Simulation summary

We ran HSE06 ΔSCF on r2SCAN+rVV10 geometries on a surface Hf atom (bonded to 6 O, and to P of the adsorbate; 3.3 Å below the adsorbate-free surface's top heavy atom) beside intact adsorbed PH3 on OH-terminated amorphous HfO<sub>2</sub> (6.7 OH nm⁻²) (areal coverage of 0.84 per square nanometer) (remark: its lab check passed, but had no case like this; one small patch, and a learned potential made the glass; less sure for a transition metal in a compound) and found that its core-level Hf 4f7/2 binding-energy shift (relative to the substrate's own line) is 0.24 eV.